When a Ti atom (bonded to 2 C at 2.02 Å, 1 O at 2.05 Å and 2 Al at 2.83 to 2.91 Å; bonded to the added O; 2.2 Å into the electrode from the electrode's other outer plane) at interstitial O (4.1 Å into the electrode from the electrode's outer plane) in a stack of m-phase HfO2(001) contacted on both sides by Ti3AlC(001) is calculated with PBEsol ΔSCF on r2SCAN geometries (remark: atoms' shifts narrowly missed their lab check; one small model of the interface; the stack's own moments are left out), the core-level Ti 2p3/2 binding energy (from the Fermi level, calibrated to one measured line) is 454.69 eV, the core-level Ti 2p binding-energy shift (relative to the mean line inside the electrode without the defect) is 0.10 eV, the initial-state part of the Ti 2p shift (relative to the mean line inside the electrode without the defect) is -0.03 eV and the final-state (screening) part of the Ti 2p shift (relative to the mean line inside the electrode without the defect) is 0.13 eV. When the reaction Se-Se + HF → Se-F + H-Se of one molecule with one Se-Se bond in amorphous As2Se3 (at one 2.35 Å bond picked for a low transition state, with the attacked Se bonded to 1 Se and 1 As, and the leaving Se to 1 Se and 1 As at an angle of 92° to the bond) is calculated with transition-state theory on r2SCAN+rVV10 (remark: not checked against measurements; a learned potential made the glass; other bonds change too; may be several orders of magnitude too high; the highest of 2 saddles; the attacked bond doesn't fully break; a higher saddle may lie on the way; no tunnelling or back reaction), the log10 of the rate constant in s⁻¹ (once the molecule is beside the bond, 25 °C) is -18.8 and the log10 of the rate per bond in s⁻¹ (in equilibrium with the gas at 1 bar, 25 °C) is -18.9. We ran r2SCAN meta-GGA on an O atom (bonded to 1 Ga and 3 Zn; 3.10 Å from the defect) at interstitial H (charge -1; as a hydroxyl; nearest metals Zn at 2.5 Å, Zn at 2.5 Å, Zn at 2.7 Å, Ga at 2.8 Å and In at 3.1 Å) in non-crystalline In–Ga–Zn oxide with [In]:[Ga]:[Zn] = 1:1:2 (remark: such values missed their lab check; a learned potential made the glass; it may ionize in a larger cell; metals trap two of the electrons, and in HSE06 such forms are almost never as stable as charge +1; includes a lasting rearrangement of the glass) and found that its quadrupole coupling C_Q of ¹⁷O is -3.46 MHz and its field-gradient asymmetry η is 0.80. We ran rev-vdW-DF2 on the band of the rock of NH2 bonded to Si (the lower in wavenumber of 2 such; 2 modes per cell) at the reacting site after the step N-H* + HfCl4 → N-HfCl3* + HCl on (10-10)-oriented β-Si3N4 with 4.5 NH2 and 4.5 NH surface species per nm² (supercell cross-section 1.3 nm²) (remark: not checked against measurements; the product may have lower forms; less sure, as it couples to atoms that were held) and found that its infrared intensity (per cell, field normal to the surface) is 52 km/mol. We ran r2SCAN+rVV10 on silver in an interstitial position in hexagonal MoTe2 and found that its distance from the Ag atom to its nearest neighbour, Te (charge +1) is 2.81 Å and its distance from the Ag atom to its nearest neighbour, Te (charge 0) is 2.81 Å. When the exchange reaction WH3Cl3(g) + SiH4(g) → WH4Cl2(g) + SiH3Cl(g) is calculated with r2SCAN-D4//ωB97X-D3(BJ) (remark: not checked against measurements), the activation enthalpy at 298 K (from separated reactants, singlet path) is 62.0 kJ/mol. We ran r2SCAN meta-GGA on V_In-mediated Sc_In diffusion in c-In2O3 (path: the lowest for long-range travel, charge -3) (remark: not checked against measurements) and found that its migration barrier is 2.27 eV. We ran r2SCAN+rVV10 on one Ar atom in amorphous-phase Sc2O3 (at one cell's bottleneck, in a ring of 4 Sc and 4 O atoms, centred 1.98 Å from the nearest atom of the undisturbed glass, closest contact Ar to O 2.38 Å, at the transition state) (remark: a learned potential made the glass; bonds of the glass change; a lower path may be missing) and found that its Bader charge of Ar is -0.06 e, its largest displacement of an atom of the glass is 0.90 Å, its strain energy of the glass is 2.31 eV and its strain energy that stays once the gas is removed is 0.15 eV. We ran transition-state theory with Eckart tunneling on CCSD(T)//ωB97X-D3(BJ) on the exchange reaction MoOCl4(g) + GeH4(g) → MoH(O)Cl3(g) + GeH3Cl(g) (remark: not checked against measurements; its basis overbinds saddles with such heavy atoms, so the barrier is probably too low) and found that its log10 of the rate constant in cm³ molecule⁻¹ s⁻¹ (100 °C, high-pressure limit) is -25.4, its log10 of the rate constant in cm³ molecule⁻¹ s⁻¹ (200 °C, high-pressure limit) is -22.8, its log10 of the rate constant in cm³ molecule⁻¹ s⁻¹ (300 °C, high-pressure limit) is -21.1 and its log10 of the rate constant in cm³ molecule⁻¹ s⁻¹ (400 °C, high-pressure limit) is -19.9. When the aqueous cleavage of the Si-O bond of Si-OH at a corner of the cube Si8O12, whose other corners bear H (a cluster model of SiO2) by water (microsolvated by 3 additional waters, in pure water, associative channel) is calculated with ωB97M-V/SMD//B3LYP-D4 (remark: this method missed its lab check; the change with temperature is unreliable), the Gibbs energy barrier at 80 °C (largest rise from the reactants or any minimum reached first) is 108.4 kJ/mol, the log10 of the Eyring rate per bond in s⁻¹ (80 °C, in pure water) is -3.2, the Gibbs energy barrier at 160 °C (largest rise from the reactants or any minimum reached first) is 124.4 kJ/mol and the log10 of the Eyring rate per bond in s⁻¹ (160 °C, in pure water) is -2.0. When the reaction Cu(CF3C(O)CC(CF3)O)* → Cu* + CF3C(O)CC(CF3)O* on Al/Cu-terminated η2-CuAl(001) (axes b < c < a) is calculated with RPBE//rev-vdW-DF2 (remark: this method puts whole depositions too far uphill), the reaction energy (each species adsorbed separately) is -0.29 eV. We ran rev-vdW-DF2 on gaseous Zr(C11H19O2)4 (C11H19O2 has SMILES CC(C)C(=O)C=C([O-])CC(C)(C)C) (derived from a hypothetical crystal (space group C2/c, 2 formula units per primitive cell) with the packing of the Hf analogue) and found that its dipole moment is 0.33 D, its lowest harmonic wavenumber is 8 cm-1 and its mean Zr-O bond length is 2.197 Å. We ran HSE06 ΔSCF on r2SCAN geometries on a Zn atom (with a share of the trapped electrons; neighbours O at 1.98, 1.98 and 2.00 Å; nearest metal In at 2.82 Å; 3.89 Å from the defect) at interstitial H (charge -1; as a hydroxyl; nearest metals Zn at 2.4 Å, Zn at 2.7 Å, Zn at 2.7 Å, In at 2.8 Å and In at 2.9 Å) in amorphous oxide of In and Zn in the atomic ratio 1:3 (remark: not checked against measurements; a learned potential made the glass; it may ionize in a larger cell; metals trap two of the electrons, and in HSE06 such forms are almost never as stable as charge +1; includes a lasting rearrangement of the glass; without the cell's charged background, about 0.2 eV higher per unit of positive charge) and found that its core-level Zn 2p binding-energy shift (relative to its element's mean in the defect-free film) is -0.33 eV. When the gas-phase ligand exchange ZrCl4 + GeH4 → ZrHCl3 + GeH3Cl is calculated with transition-state theory with Eckart tunneling on ωB97M-V//ωB97X-D3(BJ) (remark: not checked against measurements), the log10 of the rate constant in cm³ molecule⁻¹ s⁻¹ (100 °C, high-pressure limit) is -33.1, the log10 of the rate constant in cm³ molecule⁻¹ s⁻¹ (200 °C, high-pressure limit) is -28.9, the log10 of the rate constant in cm³ molecule⁻¹ s⁻¹ (300 °C, high-pressure limit) is -26.1 and the log10 of the rate constant in cm³ molecule⁻¹ s⁻¹ (400 °C, high-pressure limit) is -24.1. We ran r2SCAN meta-GGA on Ta substituting for Ir at the (110) antiphase boundary in IrAl in Pm-3m, No. 221 (R = 1/2[1-11], after in-plane sliding away from the ideal structure) (remark: not checked against measurements; the guest's magnetic state differs between sites) and found that its segregation energy (on the site nearest the fault plane, negative if bound) is -1.062 eV. We ran PBEsol on r2SCAN+rVV10 geometries on a short-circuited RuO2(100)/HfO2(001)/RuO2(100) capacitor with O-terminated electrodes and monoclinic P21/c HfO2 (8 cation planes thick, clamped to the polar phase's lattice, twofold axis a along the polar phase's long axis, rutile RuO2 strained to fit the film, single domain) (remark: not checked against measurements; an electrode reconstructed; an interface reacted) and found that its out-of-plane electric field in the film (magnitude) is 0.0 MV/cm. We ran PBEsol on HSE06 geometries on P on Si's site next to Ti on Hf's site in HfSiO4 in I41/amd (charge 0, spin 1/2, about C2v symmetry, nucleus: Si with 4 O at 1.63 Å, 3.5 Å from the atom with the most spin, mean of 2 alike) and found that its net spin on the atom (in its Voronoi cell) is 0.002 electrons. We ran ωB97M-V/C-PCM//B3LYP-D4 on the wet chemical oxidation of the Si-Ge bond in SiGe (cluster model Si(GeH3)(SiH3)(OH)-GeH3) by HO2⁻ in water (microsolvated by 3 additional H2O, c(etchant) = 1 mol/L, oxidation in multiple steps) (remark: this method missed its lab check; the change with temperature is unreliable; ωB97M-V's barriers for Ge and SiGe are far above those from measured etch rates) and found that its log10 of the Eyring rate per bond in s⁻¹ (80 °C, 1 mol/L of etchant) is 8.1. When substitutional indium on the carbon site in NbC in Fm-3m, No. 225 is calculated with optB86b-vdW on r2SCAN geometries (remark: not checked against measurements), the solution energy (against bulk In and diamond) is 6.81 eV. When substitutional gold on the germanium site in tetragonal GeO2 (charge 0, spin 1/2, about C2h symmetry, nucleus: O with 2 Ge at 1.82 to 1.84 Å and 1 Au at 2.10 Å, 2.1 Å from the atom with the most spin, mean of 2 alike) is calculated with HSE06 hybrid DFT, the principal ¹⁷O hyperfine value (smallest in size) is -70.2 MHz, the principal ¹⁷O hyperfine value (middle in size) is -70.8 MHz, the principal ¹⁷O hyperfine value (largest in size) is -173 MHz and the core-polarization part of the isotropic ¹⁷O hyperfine coupling is 27.9 MHz. We ran ωB97X-D3(BJ) on the first-order saddle point on the gas-phase protolysis pathway from SnCl4 + CH3CH2OH to Sn(CH3CH2O)Cl3 + HCl (via the spin-singlet route) and found that its magnitude of the imaginary frequency is 386 cm-1 and its total Hirshfeld charge on the first reactant's atoms is -0.07 e. We ran r2SCAN meta-GGA on a Ga atom (bonded to 4 O; 3.29 Å from the defect) at an O vacancy with one H 2.2 Å away (charge -1; as H on metal; the missing O was bonded to 1 In, 1 Ga and 1 Zn; the metals nearest to the vacant site are In at 1.6 Å, Ga at 1.7 Å, Zn at 2.5 Å, Zn at 2.7 Å and Ga at 3.7 Å) in InGaZnO4 with an amorphous structure (remark: not checked against measurements; a learned potential made the glass; metals trap two of the electrons, and in HSE06 such forms are almost never as stable as charge +1; without the cell's charged background, about 0.2 eV higher per unit of positive charge; with the core hole its sign may differ) and found that its initial-state Ga 1s binding-energy shift (relative to its element's mean in the defect-free film) is -0.16 eV and its initial-state Ga 1s binding-energy shift (relative to the same atom without the defect) is 0.10 eV. When Mn on C's site in C in Fd-3m (charge 0, spin 1/2, about D2d symmetry) is calculated with PBEsol on HSE06 geometries, the net spin on all the C atoms is 0.04 electrons and the net spin on all the Mn atoms is 0.96 electrons. When the aqueous equilibrium [Au(C6H5N3)(H2O)3]³⁺ ⇌ [Au(C6H5N3)(OH)(H2O)2]²⁺ + H⁺ (ligand, in any protonation state: benzotriazole) is calculated with r2SCAN-D4/SMD//B3LYP-D4 with no outer waters and a literature proton hydration energy (remark: the same calculation in ωB97M-V/SMD missed its lab check; the method's mean absolute error on like measurements is 4.0 log units), the pKa at 25 °C is -18.6.